Calculated properties

pair of neutral O and Mo atoms in vacuum, ΔE = E_pair − ΣE_atom, lowest electronic state identified / scalar-relativistic Hartree-Fock (remark: not checked against measurements) / interaction energy at a separation of 0.45 Å: 928.5 eV / interaction energy at a separation of 0.5 Å: 691.5 eV / interaction energy at a separation of 0.6 Å: 391.6 eV / interaction energy at a separation of 0.7 Å: 218.0 eV / interaction energy at a separation of 0.8 Å: 120.7 eV / interaction energy at a separation of 0.9 Å: 67.55 eV
Si, substitutional platinum (Pt_Si), charge +1, spin 1/2, about C3v symmetry, nucleus: Si with 3 Si at 2.35 to 2.36 Å and 1 Pt at 2.37 Å, with the most spin / r²SCAN on HSE06 geometries / atomic spin population (Voronoi partitioning): 0.216 electrons
dissociative (e,2e) reaction of gas-phase FeOBr2 leading to neutral FeOBr and the Br⁺ ion / CCSD(T)//ωB97X-D3(BJ) (remark: not checked against measurements; some of this molecule's thresholds have a large triples correction) / E_th (thermochemical, 0 K): 13.41 eV
polar orthorhombic (Pca21) Hf0.5Zr0.5O2 with uncompensated vacancies on 3.12% of the O sites, stress-free, one quasi-random Hf16Zr16O62 cell, single domain, axis 1 the long one and 3 along the polarization as counted from fluorite / r²SCAN+rVV10 (remark: not checked against measurements) / piezoelectric coefficient d33: -3.9 pm/V / piezoelectric coefficient d31: -1.6 pm/V / piezoelectric coefficient d32: -2.3 pm/V / piezoelectric coefficient d15: -2.2 pm/V / piezoelectric coefficient d24: 7.3 pm/V / substrate-clamped piezoelectric response d33,f along c: -5.22 pm/V